Computed values

Calculations on the (100) surface of YHf4N in C2/c with r2SCAN yield a meta-GGA (r2SCAN) adsorption energy for *H of -1.28 eV. Calculations on the Cu2LuSi2(103) surface in No. 139 with r2SCAN yield a meta-GGA (r2SCAN) adsorption energy for *H of -0.298 eV, a CO adsorption energy using the regularized-restored SCAN (r²SCAN) functional of -0.92 eV and a r2SCAN adsorption energy of H relative to that of CO of 0.63 eV.